Calculations on the reaction Zr(C2H4)F3* → ZrF3* + C2H4* on Al-terminated D023-ZrAl3(110) with rev-vdW-DF2 (remark: the saddle has no imaginary mode on a rigid slab) yield a stretched Zr-C bond length in the TS geometry (bond breaking) of 3.86 Å, a net charge on the adsorbate at the saddle point (Bader partitioning) of -2.02 e and a zero-point energy contribution to the forward activation barrier of -0.02 eV.